| Compound | Symmetry | System | Method | Remark | Result |
|---|---|---|---|---|---|
| Ga$_2$Pd$_5$Mg | #139 | in the MgPd$_5$Cd$_2$ lattice | HISS | - | electronic DOS in a window of about ±0.2 eV centered on the Fermi energy 0.296 states/eV per atom |
| OsCdBr$_6$ | #148 | - | r²SCAN | doubtful: the cells may be in different spin or electronic states, so their differences needn't come from the stated change | electronic DOS in a window of about ±0.2 eV centered on the Fermi energy 0.930 states/eV per atom |
| Zr2Sn | P63/mmc | - | GGA-PBEsol | doubtful | electronic DOS in a window of about ±0.2 eV centered on the Fermi energy 0.393 states/eV per atom |
| Ga$_2$Al$_4$IrCe | #123 | - | HSE | doubtful: a missing or small moment may come from starting with too little spin, or none | electronic DOS in a window of about ±0.2 eV centered on the Fermi energy 0.332 states/eV per atom |
| Sn$_3$PdPt$_2$LaCa$_2$ | #38 | - | GGA-PBEsol | - | electronic DOS in a window of about ±0.2 eV centered on the Fermi energy 0.507 states/eV per atom; shear modulus (VRH average) 40.22 GPa; VRH-averaged elastic modulus E 105.0 GPa; polycrystalline Poisson's ratio ν (Hill average) 0.306; aggregate compressional wave velocity V$_P$ 4.012 km s⁻¹; polycrystalline shear wave velocity 2.121 km s⁻¹ |
| Ni$_4$Fe$_3$V$_2$ | #12 | - | vdW-DF-cx | doubtful | electronic DOS in a window of about ±0.2 eV centered on the Fermi energy 1.020 states/eV per atom; DOS spin polarization near E$_F$ -28.52 %; largest on-site spin moment 1.960 Bohr magnetons |
| quaternary Heusler CoFeCrGe | #216 | -1.6% (001) biaxial strain | PBEsol+SOC | - | electronic DOS in a window of about ±0.2 eV centered on the Fermi energy 0.749 states/eV per atom; largest on-site spin moment 1.685 Bohr magnetons; maximum absolute local orbital moment 0.026 Bohr magnetons |
| 1T-TiSeS | - | - | SCAN | - | electronic DOS in a window of about ±0.2 eV centered on the Fermi energy 0.162 states/eV per atom; mean magnitude of the group velocity on the Fermi surface 2.724 10⁵ m/s |